dissociation of adsorbed Si2H6 into adsorbed SiH3SiH2 and H on CH2CHCH2-precovered Ni/Si-terminated NiSi(111) (1.7 CH2CHCH2/nm²), 1.16 nm² surface supercell by harmonic transition-state theory on rev-vdW-DF2 (remark: this method missed its lab check on clean surfaces' barriers; an adsorbed state may be short-lived; it may split as it lands) => log10 of the forward rate coefficient in s⁻¹ at 200 °C 11.3, log10 of the forward rate coefficient in s⁻¹ at 300 °C 11.3, log10 of the forward rate coefficient in s⁻¹ at 400 °C 11.3
4H-SiC, Mo substitutional on Si, polytype 4H, Si k-site, defect charge +1, spin S = 1/2, no carrier-phonon scattering, orientational average by r2SCAN + T-matrix and Boltzmann transport (remark: this method missed its lab check on dopants that give free carriers; the defect's scattering is probably a little low; leaves out scattering by the defect's spin or reorientation; rough, as its electronic state depends on the k-points) => defect concentration for a 10% reduction in lattice thermal conductivity at 300 K 1.5e+18 cm⁻³, defect concentration for a 50% reduction in lattice thermal conductivity at 300 K 4.2e+19 cm⁻³
Q³ α-cristobalite SiO2(101) surface (4.9 SiOH nm⁻²), band of the bend of OH bonded to Si (mixed with the antisymmetric Al-O stretch of OH bonded to Al; the lower in wavenumber of 2 such; one mode per cell) at the reacting site before the step Al-O-H* + Hf(NMe2)4 → Al-O-Hf(NMe2)3* + HNMe2 (earlier: AlMe3 monomer binds at O-H and loses Me as CH4, then H2O replaces the grafted group's Me with OH, releasing CH4 (twice)), 1.6 nm² supercell by r2SCAN+rVV10 (remark: less sure, as it couples to atoms that were held) => contrib. of named motion to band 31 %
amorphous indium gallium zinc oxide with an atomic ratio of In:Ga:Zn = 1:1:4, Zn atom (with a share of the trapped electrons; neighbours O at 2.03, 2.03 and 2.04 Å; nearest metal Zn at 2.67 Å; 1.66 Å from the defect) at an O vacancy with one H 3.4 Å away (charge -1; as H on metal; the missing O was bonded to 1 Ga and 2 Zn; the metals nearest to the vacant site are Zn at 1.6 Å, Zn at 1.7 Å, Zn at 2.1 Å, Zn at 2.2 Å and Zn at 3.3 Å) by r²SCAN (remark: such values missed their lab check; a learned potential made the glass; it may ionize in a larger cell; metals trap two of the electrons, and in HSE06 such forms are almost never as stable as charge +1; includes a lasting rearrangement of the glass) => ⁶⁷Zn quadrupolar coupling constant C_Q 18.9 MHz, quadrupole asymmetry parameter η 0.18
(0001)-oriented α-Al2O3 with a hydroxylated surface (15.3 bridging OH sites/nm²), those unreacted O-H bonds that were held in place (14 per cell) around the step O-H* + MoF6 → O-MoF5* + HF, 1.4 nm² supercell by finite-field PBEsol (remark: not checked against measurements; the product may have lower forms; each bond is taken as a local mode) => total IR intensity of their stretching modes after the reaction step (electric field normal to the surface) 88 km/mol
amorphous In-Ga-Zn oxide (In:Ga:Zn = 2:1:3), In atom (bonded to 5 O; 3.59 Å from the defect) at an O vacancy with one H 2.6 Å away (charge -1; as H on metal; the missing O was bonded to 3 In and 1 Zn; the metals nearest to the vacant site are In at 1.8 Å, Zn at 2.3 Å, In at 2.3 Å, In at 2.6 Å and Zn at 2.8 Å) by HSE06 on r2SCAN geometries (remark: such values missed their lab check, which had only other elements; a learned potential made the glass; it may ionize in a larger cell; metals trap two of the electrons, and in HSE06 such forms are almost never as stable as charge +1) => ¹¹⁵In nuclear quadrupole coupling constant (C_Q) 236 MHz
polar orthorhombic HfO2 (space group 29) with cation-site Ho at 6.25% and compensating O vacancies on 1.56% of the O sublattice, σ = 0, single SQS configuration, Hf30Ho2O63 by PBEsol => direction-averaged clamped-strain static permittivity 22.3, εaa(0) at fixed strain, a being the long axis 19.8, κ along b (static, fixed strain) 24.1, εc at fixed strain (static, polar axis) 23.0
GeS2 with an amorphous structure, reaction S-S + HBr → S-Br + H-S of one molecule with one S-S bond, at one typical 2.06 Å bond, attacked S bonded to 1 S and 1 Ge, leaving S bonded to 1 S and 1 Ge at 94° to the bond by rev-vdW-DF2 on r2SCAN+rVV10 geometries (remark: the same calculation in r2SCAN+rVV10 missed its lab check on reaction energies; a learned potential made the glass) => reaction energy ΔE referenced to the isolated molecule and the bare glass, negative if favorable 0.00 eV
an O vacancy with added 2 F near the interface of amorphous SiO2 on β-Ga2O3(-201), 1.0 Å into the β-Ga2O3 from interface 1 by HISS (remark: one site in one model; shallow levels aren't counted) => lowest-formation-energy charge state, EF at VBM of β-Ga2O3 1 e, preferred charge state for Fermi level at CBM (β-Ga2O3) 0.00 e
RuAl (Pm-3m), Zr migration by the vacancy mechanism, on Al's site, paired with a vacancy of Al by optB86b-vdW on r2SCAN geometries (remark: not checked against measurements; a structure wasn't relaxed in its final electronic state; an upper bound; activation energies built on it missed their lab check) => barrier to long-range 3D migration 3.07 eV, peak energy of the highest impurity–vacancy exchange step, measured from the most strongly bound impurity–vacancy pair 3.04 eV
SiH2I2 adsorbed on Si-terminated tetragonal MoSi2(112) precovered with 2.4 (CH3)3CN per nm², 1.65 nm² cell by optB88-vdW//rev-vdW-DF2 (remark: the same calculation in rev-vdW-DF2 missed its lab check on clean surfaces) => ΔE_ads (negative for stable adsorption) -0.58 eV
beta-Si3N4, Pd substitutional on Si, charge +1, spin 1/2, about Cs symmetry, nucleus: N with 2 Si at 1.75 Å and 1 Pd at 1.83 Å, 1.83 Å from the atom with the most spin by DD-PBE0 on HSE06 geometries => isotropic ¹⁴N hfcc 9.57 MHz, ¹⁴N anisotropic hyperfine constant b (A∥ = a + 2b) 11.9 MHz, ¹⁴N nuclear quadrupole coupling constant -1.70 MHz, spin-up minus spin-down electron count in the atom's Voronoi cell 0.029 electrons
interstitial hydrogen in amorphous indium hafnium oxide (In:Hf = 5:1), site mean by HSE06 (remark: a learned potential made the glass; not checked against measurements; in r2SCAN it would probably ionise first at some sites) => lowest barrier for a single H hop between metal atoms, charge state -1 0.88 eV
BN (P63mc), wurtzite structure, in shear on (0001) along [2-1-10], other stresses relaxed by r²SCAN => strain energy at 1.4% shear strain 1.3 meV/atom, strain energy at 3.5% shear strain 7.9 meV/atom, strain energy at 7% shear strain 31.3 meV/atom, strain energy at 10.5% shear strain 69.9 meV/atom, strain energy at 14% shear strain 122.6 meV/atom, strain energy at 17.5% shear strain 188.5 meV/atom
Ru (P63/mmc), interstitial H paired with interstitial N, pair at 4.26 Å in a cell of 96 lattice sites, no bridging host atoms, 6 Ru in the first shell of H, 6 in that of N by RPBE on rescaled r2SCAN geometries (remark: not checked against measurements) => pair binding energy (positive when binding is favorable) 0.012 eV
interstitial H in a non-crystalline In-Sn-Zn mixed oxide (In:Sn:Zn = 3:1:2 by moles of metal) by r²SCAN (remark: a learned potential made the glass; not checked against measurements) => SD over sites of the lowest one-hop proton transfer barrier to another O, charge state +1 0.22 eV